First-principles data

At the r²SCAN level, Cu2CdSiSe2S2 in Pmn21 (temperature: 300) shows a κL along c at 300 K (r2SCAN-BTE) of 3.20 W m-1 K-1. At the the Boltzmann equation for a metal (on r2SCAN's electron-phonon coupling, with PBEsol's spin-orbit correction) level, cubic MgHf3N4 in Pm-3m shows a r2SCAN electron mean free path at 300 K, including any spin-orbit correction of 7.9 nm, a r2SCAN electron-phonon resistivity at 300 K, SOC-corrected where applicable of 16.50 μΩ·cm, an electrical resistivity of a square nanowire 8 nm wide at 300 K (r2SCAN, with any SOC correction) of 25.0 μΩ·cm, a τ_Drude (300 K, r2SCAN, SOC-corrected where applicable) of 6.6 fs, a resistivity anisotropy ρ_max/ρ_min (r2SCAN, with any spin-orbit correction) of 1.00 and a r2SCAN electron-phonon resistivity at 300 K in the lowest-resistivity direction, including any SOC correction of 16.50 μΩ·cm.